Simulation summary

Zn₃SeTe₂ (#186); Stillinger-Weber (force field); bulk modulus 69 GPa
CaMgIn (#139), Ag substitutional on Mg, on 1 of 10 sublattice sites; LDA; average DOS within approximately ±0.4 eV of the Fermi level 0.623 states/eV per atom
Mo₂ReSe₆ (#8), atomically thin sheet, 1 layer thick; HSE06+D3(BJ); vacuum work function 4.2 eV
NaO₃ (#44); GGA-PBEsol; average DOS within approximately ±0.2 eV of the Fermi level 0.361 states/eV per atom; average electron speed at the Fermi level 2.107 10⁵ m/s
HfTi₅Ga₆ (#71); GGA-PBEsol; θ_D^el 416.1 K
B₂NP (#31), (100)-oriented surface, thickness t = 10.0 Å; GW (G₀W₀@PBEsol); theoretical band gap 2.4 eV
CdSnCl6 (R-3), (11-20) surface, 9.4 Å film; BEEF-vdW; theoretical band gap 1.3 eV
FeAl (#74), neutral vacancy on the Al sublattice, supercell of 36 atoms, under iron-rich conditions; SOGGA11 (remark: doubtful: it includes the strain energy of another functional's geometry); formation energy 1.1 eV